Calculated properties

Crystal & System & Functional & Remark & Equilibrium trap charge state with the Fermi level at E$_{v}$ of In$_{0.5}$Ga$_{0.5}$As [e] & Most stable defect charge when the Fermi energy is at the bottom of the In$_{0.5}$Ga$_{0.5}$As conduction band [e] \\
\hline
near-interface V_As plus F for Al$_{2}$O$_{3}$ on As-terminated In$_{0.5}$Ga$_{0.5}$As(001) & 1.1 Å below the upper Al$_{2}$O$_{3}$/As-terminated In$_{0.5}$Ga$_{0.5}$As(001) interface (interface 1), in the In$_{0.5}$Ga$_{0.5}$As & TASK & one site in one model; shallow levels aren't counted & 2 & 0.00 \\